First-principles data

ScInN2 (Pmm2), neutral N vacancy (site 2 of 6), 24-atom cell, from the pure elements / DFT (PBEsol) / E_f: 3.0 eV
CoLiPO₄ (I4̄), (100)-oriented surface, film 7.1 angstroms in thickness / DFT (PBEsol) / average nearest-neighbor distance: 1.641 Å / vertical distance between the film's topmost and bottommost nuclei: 6.465 Å / minimum distance between any two atoms: 1.526 Å